Computed values

We ran HSE on the (10-10) surface of LaInO3 (P63/mmc) (13.2 Å film) and found that its surface formation energy is 0.72 J/m².
We ran MACE-MPA-0 (machine-learned potential) on V<sub>2</sub>ScLaO<sub>8</sub> (I-4m2) and found that its cell volume per atom is 14.0 Å³ per atom.
We ran HSEsol on the (101) surface of Al2TeSe4 (I4/m) (9.7 Å film) and found that its computed electronic band gap is 2.28 eV.
When neutral S<sub>i</sub> in MoW<sub>3</sub>S<sub>6</sub>Se<sub>2</sub> (P-6m2) (36-atom cell, chemical potentials of the pure elements) is calculated with DFT-LDA (remark: doubtful: it includes the strain energy of another functional's geometry), the E<sub>form</sub> is 0.52 eV.
When Ag<sub>3</sub>Te<sub>2</sub> (P-42<sub>1</sub>m) is calculated with GGA-PBEsol, the N(E) within ~0.2 eV of E<sub>F</sub> is 0.723 states/eV per atom, the Hill-averaged shear modulus G<sub>H</sub> is 10.67 GPa, the VRH-averaged elastic modulus E is 30.08 GPa, the C11 is 65.01 GPa, the C12 is 41.08 GPa and the C13 is 55.47 GPa.
We ran vdW-DF-cx on C<sub>As</sub> (site 2 of 3) in In<sub>6</sub>N<sub>2</sub>PAs<sub>3</sub> (P1) (substitution level 1/6) and found that its computed E<sub>gap</sub> (HOMO-LUMO) is 0.000 eV.
We ran MVS on a freestanding sheet of CdBr<sub>2</sub> (cadmium dibromide) (R-3m) (number of layers: 3) and found that its E<sub>vac</sub> − E<sub>CBM</sub> is 3.58 eV.
We ran OFR2 on TaZn7 (Fm-3m) and found that its N(E) within ~0.4 eV of E<sub>F</sub> is 0.325 states/eV per atom.